First-principles data

Task: estimate the RPBE ΔSCF on r2SCAN+rVV10 geometries result for a surface Ti atom (bonded to 5 N, and to C of the adsorbate; 0.1 Å below the adsorbate-free surface's top heavy atom) beside intact adsorbed GaMe3 on pristine TiN(100) (adsorbed at an areal density of 0.86/nm²) (remark: its lab check passed, but had no case like this; its calibration, in a metal, may not carry over).
Answer: core-level Ti 2p3/2 binding energy (from the Fermi level, calibrated to one measured line) 454.81 eV

Q: What does RPBE ΔSCF on r2SCAN+rVV10 geometries give for a surface Ti atom (bonded to 7 Si, and to C of the adsorbate; 0.1 Å above the adsorbate-free surface's top heavy atom) beside intact adsorbed AlMe3 on clean C54-TiSi₂(001) (adsorbed at an areal density of 0.64/nm²) (remark: its lab check passed, but had no case like this; the thin slab distorts; the surface is metastable, as it has a lower form; its calibration, in a metal, may not carry over; a bond of the surface opens)?
A: The core-level Ti 2p3/2 binding energy (from the Fermi level, calibrated to one measured line) is 454.06 eV.

Q: What does r2SCAN ΔSCF give for a Ti atom (bonded to 3 O at 1.83 to 1.98 Å and 2 N at 2.05 to 2.08 Å; 0.8 Å outside the electrode's outer plane) in a stack of metal-insulator-metal stack of monoclinic (010) HfO₂ with (001) TiN electrodes and an additional oxygen dose of 7.5 × 10¹⁴ atoms/cm² (remark: atoms' shifts narrowly missed their lab check; one small model of the interface)?
A: The core-level Ti 2p3/2 binding energy (from the Fermi level, calibrated to one measured line) is 456.40 eV and the core-level Ti 2p binding-energy shift (relative to the mean line inside the electrode) is 1.26 eV.

Q: What does r2SCAN ΔSCF on r2SCAN+rVV10 geometries give for a surface Ti atom (bonded to 5 O, and to O of the adsorbate; 0.7 Å below the adsorbate-free surface's top heavy atom) beside intact adsorbed HCOOH on bare TiO₂ anatase (101) surface (adsorbed at an areal density of 0.86/nm²) (remark: its calibration, in a metal, may not carry over; less sure for a transition metal in a compound)?
A: The core-level Ti 2p3/2 binding energy (from the vacuum level of the adsorbate-free surface, calibrated to one measured line) is 463.54 eV.